Ag2CO3 in P21/m, Ge substituting for C, 1 in 6 | PBEsol | substitution energy: 0.2 eV
PbO2 in Pnma, Ru substituting for Pb, 1 in 8 | r²SCAN | substitution energy: -0.4 eV
Sn2Ge2SSe7 in Pm, Ga substituting for Ge (next to 2 S and 4 Se), 1 in 4 | HSE06+D3(BJ) (remark: doubtful: it includes the strain energy of another functional's geometry) | substitution energy: -0.1 eV
Zn2SnGeO6 in R3, Al substituting for Zn (site 2 of 2), 1 in 8 | r²SCAN | substitution energy: -2.6 eV
InAl2P2As in P63mc, #186, Ge dopant on an As site, 1 in 8 | LDA (remark: doubtful: it includes the strain energy of another functional's geometry) | substitution energy: 1.1 eV
Ru3Co5Si8 in R3, Pt substituting for Co (next to 7 Si), 1 in 10 | LDA (remark: doubtful: it includes the strain energy of another functional's geometry) | substitution energy: 0.4 eV
chalcopyrite CuInSe2 in I-42d, Bi substituting for In, 1 in 8 | r²SCAN | substitution energy: 1.6 eV
V7Al in R-3m, #166, Zn dopant on an Al site, 1 in 4 | PET-MAD-S 1.6 (machine-learned potential) | substitution energy: 0.7 eV
Ga5AlP6 in Pmm2, #25, Si dopant on a P site (site 1 of 4), 1 in 12 | LDA (remark: doubtful: it includes the strain energy of another functional's geometry) | substitution energy: 2.2 eV
Ge4SSe3 in Pc, #7, Sb dopant on a Se site (site 2 of 3), 1 in 12 | r²SCAN (remark: doubtful: it includes the strain energy of another functional's geometry) | substitution energy: 1.7 eV
Ta2Ru5Al3 in P-1, Hg substituting for Al (site 1 of 2), 1 in 9 | HSE06 | substitution energy: 3.7 eV
Mn in I-43m, #217, substitutional vanadium (site 1 of 4), 1 in 29 | r²SCAN (remark: doubtful) | substitution energy: 0.9 eV
InSeS in P21/c, Hg substituting for In, 1 in 8 | PET-OMAD-S (machine-learned potential) | substitution energy: 1.6 eV
α-NiMoO4, Au dopant on a Mo site (site 2 of 2), 1 in 4 | r²SCAN | substitution energy: 11.1 eV
Ti6CSb in R-3, Sn substituting for Sb, 1 in 4 | r²SCAN | substitution energy: 0.4 eV
Ca2YCu4Ge4 in C2/m, #12, Sr dopant on a Ca site, 1 in 6 | PBEsol | substitution energy: 0.6 eV